compound, space group, theory, remark, average electron effective mass [m₀]
MgBeZn2O4, P3m1, r2SCAN meta-GGA, -, 0.34
RbKNaSb, #186, r2SCAN meta-GGA, -, 0.16
GaB3N4, P-43m, PBEsol+D4, -, 0.50
Ga8TeSe7, #156, DFT-LDA, -, 0.10
BaAgPO4, #82, r²SCAN+D3(BJ), -, 0.56
AuAlS2, P63/mmc, r2SCAN meta-GGA, -, 0.31
BeZnGe2P2As2, #1, DFT-LDA, doubtful, 0.22
YSbO2F2, P-4m2, mBJ, -, 0.57